* monoclinic K3Na2InO4 in P21/c: r2SCAN bandgap (r2SCAN, SOC not included) 2.57 eV